DFT results

tetragonal MoPt6Cu in P4/mmm, no. 123; DFT (r2SCAN); 11 component of the elastic stiffness tensor in Voigt notation: 371 GPa; 12 component of the elastic stiffness tensor in Voigt notation: 203 GPa; 13 component of the elastic stiffness tensor in Voigt notation: 218 GPa; 33 component of the elastic stiffness tensor in Voigt notation: 353 GPa; 44 component of the elastic stiffness tensor in Voigt notation: 123 GPa; 66 component of the elastic stiffness tensor in Voigt notation: 106 GPa
orthorhombic CsNiUS3 in Cmcm, no. 63; r²SCAN+rVV10; nearest-neighbour bond length d(Ni–S): 2.27 Å; nearest-neighbour bond length d(U–S): 2.65 Å; nearest-neighbour bond length d(Cs–S): 3.48 Å
tetragonal Mg3Cu4 in I4/mmm, no. 139; DFT (r2SCAN); Cu 3d partial density of states at the Fermi level per eV per Cu atom: 0.072
NbPd2Pt9 in P4/mmm; DFT (r2SCAN); nearest-neighbour bond length d(Nb–Pt): 2.76 Å; first-neighbor distance r(Pt–Pt): 2.76 Å; nearest-neighbour bond length d(Pd–Pt): 2.77 Å